DFT results

r2SCAN predicts that interstitial Ni at the Ga core of the Frank partial of vacancy type in GaAs (gallium arsenide) (F-43m, #216) (b = 1/3⟨111⟩, ξ = ⟨110⟩, SF plane (111), best core geometry from the search, supercell length 16.0 Å per defect along the line) (remark: this method missed its lab check in Si) has a binding energy to the dislocation (positive if they attract, charge 0) of 0.95 eV.
HSE06 on r²SCAN geometries gives interstitial H at the perfect screw dislocation in SiC (silicon carbide) (F-43m, #216) (Burgers vector 1/2⟨110⟩, line along ⟨110⟩, core structure: glide set, reconstructed with a double period, one defect per 12.3 Å of line) (remark: the same calculation in r2SCAN missed its lab check in Si) a binding energy to the dislocation (positive if they attract, charge +1) of 2.07 eV and a binding energy to the dislocation (positive if they attract, charge -1) of 1.91 eV.
dielectric-dependent r²SCAN hybrid on r²SCAN geometries predicts that S on Sb's site at the Sb core of the 30° Shockley partial in AlSb (F-43m) (Burgers vector 1/6⟨112⟩, line along ⟨110⟩, glide plane (111), core structure: glide set, with its core atoms paired along the line, one defect per 17.5 Å of line) (remark: the same calculation in r2SCAN missed its lab check in Si; includes the potential of a charged line, which depends on the cell) has a binding energy to the dislocation (positive if they attract, Fermi level at mid-gap, charge -1 at the core and +1 in the bulk) of 1.66 eV.
HSE06 on r²SCAN geometries predicts that O on Sb's site at the Ga core of the 90° Shockley partial in GaSb (gallium antimonide) (F-43m, #216) (Burgers vector 1/6⟨112⟩, line along ⟨110⟩, glide plane (111), core structure: glide set, with the double-period reconstruction, one defect per 17.3 Å of line) (remark: the same calculation in r2SCAN missed its lab check in Si; includes the potential of a charged line, which depends on the cell; an electronic state is unsure) has a binding energy to the dislocation (positive if they attract, Fermi level 0.1 eV above the valence band) of 1.17 eV and a binding energy to the dislocation (positive if they attract, Fermi level 0.68 eV above the valence band) of 1.03 eV.
r2SCAN predicts that interstitial Li at the P core of the perfect 60° dislocation in InP (indium phosphide) (F-43m, #216) (Burgers vector 1/2⟨110⟩, line along ⟨110⟩, glide plane (111), core structure: glide set, with a 5/7 ring and a single period, one defect per 16.7 Å of line) (remark: this method missed its lab check in Si; includes the potential of a charged line, which depends on the cell) has a binding energy to the dislocation (positive if they attract, charge +1) of 0.53 eV.
RPBE on PBEsol geometries gives Rh on W's site at the 1/2⟨111⟩ 71° mixed dislocation in W (tungsten) (Im-3m, #229) (1/2⟨111⟩(110) slip system, dislocation line along ⟨111⟩, one defect every 8.2 Å along the dislocation) (remark: the same calculation in r2SCAN missed its lab check) a binding energy to the dislocation (positive if they attract) of 1.18 eV.
HSE06 on r²SCAN geometries gives Sc on Al's site at the threading edge (a-type) dislocation in AlN (P63mc) (Burgers vector 1/3⟨11-20⟩, line along [0001], glide plane (1-100), core structure: 4 ring, one defect per 10.0 Å of line) (remark: the same calculation in r2SCAN missed its lab check in Si; the clean core has a lower form, which was corrected for) a binding energy to the dislocation (positive if they attract, Fermi level 0.5 eV above the valence band) of 2.33 eV and a binding energy to the dislocation (positive if they attract, Fermi level 3.72 eV above the valence band) of 2.33 eV.
HSE06 on r²SCAN geometries predicts that Mn on Al's site at the Al core of the 90° Shockley partial in AlAs (F-43m) (Burgers vector 1/6⟨112⟩, line along ⟨110⟩, glide plane (111), core structure: glide set, with the double-period reconstruction, one defect per 16.1 Å of line) (remark: the same calculation in r2SCAN missed its lab check in Si; includes the potential of a charged line, which depends on the cell) has a binding energy to the dislocation (positive if they attract, Fermi level at mid-gap, charge +1 at the core and -1 in the bulk) of 0.82 eV, a binding energy to the dislocation (positive if they attract, charge +1) of 2.54 eV and a binding energy to the dislocation (positive if they attract, charge -1) of 0.10 eV.
HSE06 on r²SCAN geometries predicts that Pd on Si's site at the Frank partial of interstitial type in Si (silicon) (Fd-3m, #227) (Burgers vector 1/3⟨111⟩, line along ⟨110⟩, fault plane (111), core structure: 5/7 ring, with every atom fourfold, one defect per 15.4 Å of line) (remark: the same calculation in r2SCAN missed its lab check) has a binding energy to the dislocation (positive if they attract, charge 0) of 1.84 eV.
dielectric-dependent r²SCAN hybrid on r²SCAN geometries predicts that In on Zn's site at the Se core of the 30° Shockley partial in ZnSe (F-43m) (Burgers vector 1/6⟨112⟩, line along ⟨110⟩, glide plane (111), lowest core structure found, one defect per 16.0 Å of line) (remark: the same calculation in r2SCAN missed its lab check in Si; includes the potential of a charged line, which depends on the cell) has a binding energy to the dislocation (positive if they attract, charge +1) of 0.90 eV.
r2SCAN predicts that interstitial Na at the Te core of the Frank partial of interstitial type in CdTe (cadmium telluride) (F-43m, #216) (b = 1/3⟨111⟩, ξ = ⟨110⟩, SF plane (111), best core geometry from the search, supercell length 18.5 Å per defect along the line) (remark: this method missed its lab check in Si; the clean core has a lower form, which was corrected for; includes the potential of a charged line, which depends on the cell) has a binding energy to the dislocation (positive if they attract, charge +1) of 0.88 eV.
dielectric-dependent r²SCAN hybrid on r²SCAN geometries gives Si on P's site at the P core of the 90° Shockley partial in GaP (F-43m) (Burgers vector 1/6⟨112⟩, line along ⟨110⟩, glide plane (111), core structure: glide set, with the double-period reconstruction, one defect per 15.4 Å of line) (remark: the same calculation in r2SCAN missed its lab check in Si; includes the potential of a charged line, which depends on the cell) a binding energy to the dislocation (positive if they attract, charge -1) of 1.26 eV.
HSE06 on r²SCAN geometries gives P on S's site at the Zn core of the 30° Shockley partial in ZnS (F-43m) (Burgers vector 1/6⟨112⟩, line along ⟨110⟩, glide plane (111), core structure: glide set, unreconstructed, one defect per 15.2 Å of line) (remark: the same calculation in r2SCAN missed its lab check in Si; includes the potential of a charged line, which depends on the cell) a binding energy to the dislocation (positive if they attract, Fermi level 1.05 eV above the valence band) of 0.88 eV and a binding energy to the dislocation (positive if they attract, Fermi level 2.42 eV above the valence band) of 0.88 eV.
dielectric-dependent r²SCAN hybrid on r²SCAN geometries gives Pd on Ge's site at the perfect screw dislocation in Ge (germanium) (Fd-3m, #227) (Burgers vector 1/2⟨110⟩, line along ⟨110⟩, core structure: glide set, reconstructed with a double period, one defect per 16.1 Å of line) (remark: the same calculation in r2SCAN missed its lab check in Si; an electronic state is unsure) a binding energy to the dislocation (positive if they attract, charge 0) of 1.43 eV.
dielectric-dependent r²SCAN hybrid on r²SCAN geometries predicts that As on O's site at the perfect basal screw dislocation in ZnO (zinc oxide) (P63mc, #186) (Burgers vector 1/3⟨11-20⟩, line along ⟨11-20⟩, core structure: shuffle set, in the middle of a six-membered ring, one defect per 12.9 Å of line) (remark: the same calculation in r2SCAN missed its lab check in Si; the core shifts or is rebuilt, so it depends on the defects' spacing) has a binding energy to the dislocation (positive if they attract, Fermi level at mid-gap, charge +3 at the core and +1 in the bulk) of 2.94 eV.
PBEsol predicts that Os on Cu's site at the 1/2⟨110⟩ 60° dislocation in Cu (copper) (Fm-3m, #225) (1/2⟨110⟩(111) slip system, dislocation line along ⟨110⟩, one defect every 7.6 Å along the dislocation) (remark: the same calculation in r2SCAN missed its lab check) has a binding energy to the dislocation (positive if they attract) of 0.07 eV.
r²SCAN on PBEsol geometries predicts that Ar on Ta's site at the 1/2⟨111⟩ screw dislocation in Ta (tantalum) (Im-3m, #229) (dislocation with b = 1/2⟨111⟩ lying along ⟨111⟩, defect–image distance 8.5 Å along the line) (remark: this method missed its lab check) has a binding energy to the dislocation (positive if they attract) of 0.54 eV.